Simulation summary

Q: What does r²SCAN give for Hf3SiO in Cmcm, orthorhombic?
A: The density of states within about 0.2 eV of the Fermi energy is 0.259 states/eV per atom.

Task: estimate the AM05 result for Cr2Ru in Fd-3m, cubic.
Answer: density of states within about 0.2 eV of the Fermi energy 0.767 states/eV per atom

Task: estimate the r²SCAN result for ReIr8 in I4/mmm, tetragonal.
Answer: density of states within about 0.2 eV of the Fermi energy 0.688 states/eV per atom, Hill-averaged shear modulus GH 242.2 GPa, Hill-averaged Young's modulus 598.9 GPa, stiffness matrix element C11 718.7 GPa, stiffness matrix element C12 160.3 GPa and stiffness matrix element C13 252.7 GPa

Task: estimate the revTPSS result for Ti3CoPt2Si3 in P3m1.
Answer: density of states within about 0.2 eV of the Fermi energy 0.567 states/eV per atom

Q: What does LDA give for PdAuSb4 in P4/mmm, tetragonal?
A: The density of states within about 0.2 eV of the Fermi energy is 0.345 states/eV per atom.

Task: estimate the r²SCAN result for PtHg7 in Fm-3m, cubic.
Answer: density of states within about 0.2 eV of the Fermi energy 0.439 states/eV per atom

Q: What does WC give for HfFe5 in F-43m?
A: The density of states within about 0.2 eV of the Fermi energy is 0.966 states/eV per atom, the near-EF spin polarization is -26.77 % and the largest local spin magnetic moment μ_spin is 2.726 Bohr magnetons.

Q: What does HSE give for AlB2-type TiB2 in P6/mmm, hexagonal?
A: The density of states within about 0.2 eV of the Fermi energy is 0.099 states/eV per atom.

Task: estimate the r²SCAN result for V3WCN2 in Imm2, orthorhombic.
Answer: density of states within about 0.2 eV of the Fermi energy 0.554 states/eV per atom

Q: What does LDA (VWN)+SOC give for LuPo in P6_3/mmc, hexagonal?
A: The density of states within about 0.2 eV of the Fermi energy is 0.735 states/eV per atom.

Q: What does GGA-PBEsol give for Mn3Pt4Cu in P4/mmm (remark: not the ground state)?
A: The density of states within about 0.2 eV of the Fermi energy is 0.776 states/eV per atom, the near-EF spin polarization is 16.12 % and the largest local spin magnetic moment μ_spin is 3.701 Bohr magnetons.

Task: estimate the r²SCAN result for Y8Pd in P-62m, hexagonal (-1.6% equibiaxial strain in (0001)).
Answer: density of states within about 0.2 eV of the Fermi energy 1.198 states/eV per atom, strain energy 3.411 meV/atom and mean in-plane normal stress in the tension-positive convention -1.326 GPa